DFT results

compound; symmetry; method; field gradient Vzz (Al) [×10²¹ V/m²]; field gradient's asymmetry (Al); quadrupole coupling size (Al) [MHz]; highest NQR line (Al) [MHz]
HfZrZnAl; I-4m2, tetragonal; r²SCAN; -2.29; 0.00; 8.11; 2.43